{"formula": "the reaction AlClF2* → AlF2* + Cl* on Al/Ru-terminated RuAl(110)", "xc": "rev-vdW-DF2", "remark": "this method puts whole depositions too far uphill", "reaction energy for separately adsorbed reactants and products [eV]": -0.02}
{"formula": "hfac(ads) + O(ads) → CF3C(O)CC(CF3)O(ads) + OH(ads) on Rh(100)", "case": "hfac: hexafluoroacetylacetonate", "xc": "optB88-vdW//rev-vdW-DF2", "remark": "not checked against measurements", "reaction energy for separately adsorbed reactants and products [eV]": -0.24}
{"formula": "bond-breaking step HCHO* → HCO* + H* on chlorine-precovered iridium (111), 7.8 Cl nm⁻²", "case": "lateral cell area: 1.03 nm²", "xc": "optB88-vdW//rev-vdW-DF2", "remark": "not checked against measurements; the layer rearranges into a higher form than its reference, and a lower one may exist; an adsorbed state may be short-lived; the search may have missed a lower arrangement of the layer", "reaction energy for separately adsorbed reactants and products [eV]": -0.27}
{"formula": "the reaction acac* + CH3CH2OH* → Hacac* + CH3CH2O* on Pt(111)", "case": "Hacac: acetylacetone (enol), acac: acetylacetonate", "xc": "optB88-vdW//rev-vdW-DF2", "remark": "not checked against measurements", "reaction energy for separately adsorbed reactants and products [eV]": 0.21}
{"formula": "step N2O* → N2* + O* on hfac-precovered Ru(0001) (1.3 hfac/nm²)", "case": "1.59 nm² cell, hfac: hexafluoroacetylacetonate", "xc": "r²SCAN+rVV10//rev-vdW-DF2", "remark": "not checked against measurements", "reaction energy for separately adsorbed reactants and products [eV]": -3.18}
{"formula": "the reaction SiH4* → SiH3* + H* on Si-terminated NbSi2(10-12) precovered with 6.5 Br per nm²", "case": "1.53 nm² cell", "xc": "RPBE//rev-vdW-DF2", "remark": "not checked against measurements; the surface itself rearranges", "reaction energy for separately adsorbed reactants and products [eV]": 0.34}
{"formula": "surface reaction cyclo[C(CH3)(SiI3)CHCHCHCH]* → cyclo[C(CH3)(SiI2)CHCHCHCH]* + I* over the Si-terminated (210) facet of HfSi (axes b < c < a)", "xc": "RPBE//rev-vdW-DF2", "remark": "not checked against measurements; an adsorbate has partly split", "reaction energy for separately adsorbed reactants and products [eV]": -1.63}
{"formula": "hydrogenated amorphous silicon, with 10% H (modelled as H12Si108)", "case": "reaction Si-Si + HBr → Si-Br + H-Si of one molecule with one Si-Si bond, at one 2.33 Å bond picked for a low transition state, with the attacked Si bonded to 4 Si, and the leaving Si to 4 Si at angles of 89°, 111° and 134° to the bond", "xc": "r²SCAN+rVV10", "remark": "this method missed its lab check on reaction energies; a learned potential made the glass; other bonds change too; some cells of the glass have a lower form; the attacked bond doesn't fully break", "energy change on reaction, starting from the free gas and the gas-free glass (negative when favoured) [eV]": -0.39}
{"formula": "reaction Al(CH3CH(CH2)CH3)(iPr-amd)* → Al(iPr-amd)* + CH3CH(CH2)CH3* on Al/Cu-terminated η2-CuAl(001) (axes b < c < a)", "case": "iPr-amd: N,N'-diisopropylacetamidinate", "xc": "RPBE//rev-vdW-DF2", "remark": "this method puts whole depositions too far uphill", "reaction energy for separately adsorbed reactants and products [eV]": -0.04}
{"formula": "GaSb (110) surface, otherwise clean", "case": "reaction AsH2* + H* → AsH* + H2(g) (elimination from an adsorbed fragment; the group's H leaves with the other site's H) at two bonded surface atoms (Ga-AsH2 and Sb-H), lateral cell area of 1.58 nm²", "xc": "r²SCAN+rVV10", "remark": "not checked against measurements", "ΔE_rxn (separated products, best site found) [eV]": 0.25}
{"formula": "reaction SiH2I2* → SiH2I* + I* on Ni-terminated δ-Ni2Si(100) (axes b < a < c) precovered with 5.7 I per nm²", "case": "lateral cell area: 1.05 nm²", "xc": "optB88-vdW//rev-vdW-DF2", "remark": "not checked against measurements; an adsorbed state may be short-lived", "reaction energy for separately adsorbed reactants and products [eV]": 0.02}
{"formula": "Cl atom transfer from adsorbed AlCl2 to the Al-terminated Ni2Al3(10-11) surface, leaving AlCl*", "xc": "r²SCAN+rVV10//rev-vdW-DF2", "remark": "this method puts whole depositions too far uphill", "reaction energy for separately adsorbed reactants and products [eV]": -0.60}
{"formula": "reaction Ti(CH3NCH2)* → Ti* + CH3NCH2* on Si/Ti-terminated C54-TiSi2(131) (axes a < b < c)", "xc": "RPBE//rev-vdW-DF2", "remark": "this method puts whole depositions too far uphill", "reaction energy for separately adsorbed reactants and products [eV]": 0.56}
{"formula": "loss of one H atom from adsorbed HfH(NH2)Cl2 to the Hf/N-terminated HfN(100) surface, leaving Hf(NH2)Cl2* and H*", "xc": "optB88-vdW//rev-vdW-DF2", "remark": "this method puts whole depositions too far uphill", "reaction energy for separately adsorbed reactants and products [eV]": 1.08}
{"formula": "Al(CH3)–I bond-breaking step Al(CH3)I* → Al(CH3)* + I* on Al-terminated D023-ZrAl3(110)", "xc": "RPBE//rev-vdW-DF2", "remark": "this method puts whole depositions too far uphill", "reaction energy for separately adsorbed reactants and products [eV]": -0.28}
{"formula": "Cl atom transfer from adsorbed NiCl2 to the Al-terminated NiAl(100) surface, leaving NiCl*", "xc": "RPBE//rev-vdW-DF2", "remark": "this method puts whole depositions too far uphill", "reaction energy for separately adsorbed reactants and products [eV]": -0.20}
{"formula": "Cl-terminated Si(100)-(2×1) (one Cl per dimer atom)", "case": "etch step (*Si)2(*SiCl)SiCl → the surface without it + SiCl2(g) (SiCl2 leaving, with its neighbour's Cl; doped with As; As in place of a subsurface Si, two bonds from the site), 1.18 nm² slab model", "xc": "r²SCAN+rVV10", "remark": "this method missed its lab check on desorption; a state is metallic, and so sensitive to the k-mesh; for the first to leave a perfect terrace; for very heavy doping, and the dopant's effect is uncertain by about 0.1 eV", "reaction energy (products separated) [eV]": 4.97}
{"formula": "a-SiO2 with 4.1 OH/nm²", "case": "etch step (*O)2SiF(OH) + HF(g) + NH3(g) → (*O)2SiF2 + H2O(g) + NH3(g) (HF replacing OH, with NH3 as the proton's relay), initial bond lengths at one Si site: Si–F 1.59 Å, Si–O 1.59, 1.61, 1.63 Å, cell area 1.45 nm²", "xc": "RPBE//r²SCAN+rVV10", "remark": "not checked against measurements; one patch of a glass that a learned potential made; one site of one small amorphous model; the reference surface relaxed to a lower form; the surface is metastable, as it has a lower form", "net reaction energy including product desorption, relative to the separated reactants [eV]": -0.17}
{"formula": "CH3NCHC(CH2)O* → CH3NCH* + CH2CO* on the Ni/Si-terminated NiSi(010) surface (b < a < c)", "xc": "RPBE//rev-vdW-DF2", "remark": "not checked against measurements", "reaction energy for separately adsorbed reactants and products [eV]": -0.13}
{"formula": "the reaction MoF6* + Si* → MoF5* + SiF* on Mo(111)", "xc": "rev-vdW-DF2", "remark": "this method puts whole depositions too far uphill", "reaction energy for separately adsorbed reactants and products [eV]": -1.88}
{"formula": "Ta(110) with 0.8 Cl per nm² on its terrace", "case": "etch step *TaO + *Cl → TaOCl(g) (the Ta is an adatom, and takes Cl from the terrace), 1.23 nm² cell", "xc": "r²SCAN+rVV10", "remark": "not checked against measurements; the open-shell product is less sure", "energy of reaction with the products at infinite separation [eV]": 6.44, "product desorption energy [eV]": 6.40}
{"formula": "otherwise Cl-covered Ge(001)-2×1", "case": "reaction I* + H* → HI(g) (recombinative desorption) at the two atoms of one dimer (Ge-I and Ge-H), 2.56 nm² cell", "xc": "RPBE//r²SCAN+rVV10", "remark": "not checked against measurements", "E_rxn to fully separated products [eV]": 1.36}
{"formula": "β-Si3N4(0001), surface coverage 6.0 NH2 nm⁻² and 6.0 NH nm⁻²", "case": "reaction N-H* + FeCp2 → N-Fe(C5H5)* + CpH (first ligand exchange), lateral cell area of 1.50 nm²", "xc": "HSE06-D3(BJ)//r²SCAN+rVV10", "remark": "not checked against measurements; its electronic state is in doubt", "reaction energy from separated reactants to adsorbed products, before desorption [eV]": 1.08, "desorption energy of the gaseous product [eV]": -0.12}
{"formula": "H2* + Cl* → HCl* + H* on Al/Rh-terminated RhAl(110) with a Cl precoverage of 6.9 per nm²", "case": "lateral cell area: 1.01 nm²", "xc": "rev-vdW-DF2", "remark": "not checked against measurements; an adsorbed state may be short-lived", "reaction energy for separately adsorbed reactants and products [eV]": 0.57}
{"formula": "bare W(110) facet", "case": "reaction InMe3 → InMe2* + Me* (dissociative adsorption), lateral cell area of 1.13 nm²", "xc": "rev-vdW-DF2//r²SCAN+rVV10", "remark": "not checked against measurements", "reaction energy relative to the separated reactants, product at the best site found [eV]": -2.84}
{"formula": "4H-SiC(0001) surface with each topmost Si atom terminated by one H atom", "case": "etch step (*C)2SiH2 + H(g) → (*C)SiH2• + *CH (H• breaking the Si-C back bond, from the C side; once the site has reacted with 1 H2), 0.98 nm² slab model", "xc": "rev-vdW-DF2//r²SCAN+rVV10", "remark": "not checked against measurements; on the hexagonally stacked one of this polytype's two terraces; other bonds change too", "energy of reaction (infinitely separated reactants to product) [eV]": -0.53}
{"formula": "reaction HF* → F* + H* on Al/Cu-terminated θ-CuAl2(101)", "xc": "optB88-vdW//rev-vdW-DF2", "remark": "not checked against measurements", "reaction energy for separately adsorbed reactants and products [eV]": -1.62}
{"formula": "reaction Si2H6* + Cl* → SiH3SiH2* + HCl* on Si-terminated MnP-type RhSi(011) (axes b < a < c) precovered with 8.8 Cl per nm²", "case": "lateral cell area: 1.58 nm²", "xc": "optB88-vdW//rev-vdW-DF2", "remark": "not checked against measurements; an adsorbed state may be short-lived", "reaction energy for separately adsorbed reactants and products [eV]": -0.14}